First-principles data

- amorphous InGaZnO4 (a-InGaZnO4), In atom (bonded to 6 O; 3.00 Å from the defect) at interstitial H (charge +1; as a hydroxyl; nearest metals In at 2.5 Å, Ga at 2.5 Å, Zn at 2.5 Å, In at 2.5 Å and In at 3.0 Å): r2SCAN meta-GGA (remark: not checked against measurements; a learned potential made the glass; without the cell's charged background, about 0.2 eV higher per unit of positive charge; with the core hole its sign may differ) initial-state In 1s core-level shift (CLS) from the mean In binding energy in the defect-free film 0.23 eV, initial-state In 1s core-level shift (CLS) from the same atom's binding energy in the pristine structure 0.26 eV
- amorphous multicomponent oxide with In, Ga and Zn cations in a mole ratio of 2:1:1, In atom (bonded to 6 O; 2.61 Å from the defect) at interstitial H (charge +1; as a hydroxyl; nearest metals Zn at 2.2 Å, Ga at 2.4 Å, Zn at 2.4 Å, In at 2.6 Å and In at 2.8 Å): r2SCAN meta-GGA (remark: not checked against measurements; a learned potential made the glass; without the cell's charged background, about 0.2 eV higher per unit of positive charge; with the core hole its sign may differ) initial-state In 1s core-level shift (CLS) from the mean In binding energy in the defect-free film -0.20 eV, initial-state In 1s core-level shift (CLS) from the same atom's binding energy in the pristine structure 0.38 eV